DFT results

According to MACE-MPA-0 (machine-learned potential), the point defect Ru_Nb⁰ in Pd₅RuNb₂ [Pbam] (vs. pure elements, 32 atoms/cell) has an energy of formation of 1.78 eV.

According to rVV10, the point defect Geᵢ⁰ in ordered Sn₀.₇₅Ge₀.₂₅O₂ [Cm] (vs. pure elements, 36 atoms/cell) (remark: doubtful: it includes the strain energy of another functional's geometry) has an energy of formation of 0.09 eV.

At the SCAN level, the point defect Hᵢ⁰ in Mg₃Rb₂GeP₄ [C222] (vs. pure elements, 30 atoms/cell) (remark: doubtful: it includes the strain energy of another functional's geometry) shows an energy of formation of 0.78 eV.

At the PET-MAD-S 1.6 (machine-learned potential) level, the point defect V_S⁰ (site 1 of 3) in a sheet of RhNb₂S₆ (vs. pure elements, 45 atoms/cell) shows an energy of formation of 1.44 eV.

According to AM05, the point defect In_Sc⁰ (site 2 of 2) in Al₂InSc₃N₆ [C2/m] (vs. pure elements, 36 atoms/cell) (remark: doubtful: it includes the strain energy of another functional's geometry) has an energy of formation of 4.66 eV.

At the r2SCAN+rVV10+SOC level, the point defect V_Ti⁰ (site 1 of 3) in Pt₅Ti₅Ge₂Si₃ [Imm2] (vs. pure elements, 30 atoms/cell) (remark: doubtful: it includes the strain energy of another functional's geometry) shows an energy of formation of 4.75 eV.

At the MACE-MPA-0 (machine-learned potential) level, the point defect Au_Cu⁰ in Cu₄AuZr [F4̄3m] (vs. pure elements, 24 atoms/cell) shows an energy of formation of 0.04 eV.

According to GGA-PBEsol, the point defect Ta_Nb⁰ (site 1 of 2) in WNb₂TaP₄ [Pmm2] (vs. pure elements, 32 atoms/cell) has an energy of formation of 0.18 eV.

According to GGA-PBEsol, the point defect Pd_Ru⁰ in PdRuZr₄ [P4/mmm] (vs. pure elements, 24 atoms/cell) has an energy of formation of -0.23 eV.

According to r2SCAN-L, a neutral Pd-on-Nb antisite in Nb2Pd9Sb [P4/mmm] (24-atom cell, from the pure elements) (remark: doubtful: it includes the strain energy of another functional's geometry) has an energy of formation of 0.27 eV.

At the HSE level, the point defect Mgᵢ⁰ in In₇Mg [Fm3̄m] (32-atom supercell, Mg-rich conditions) (remark: doubtful: it includes the strain energy of another functional's geometry) shows an energy of formation of 0.91 eV.

At the GGA-PBEsol level, the point defect V_Al⁰ (site 2 of 5) in Al₅Ga₂As₇ [Cm] (vs. pure elements, 42 atoms/cell) shows an energy of formation of 3.97 eV.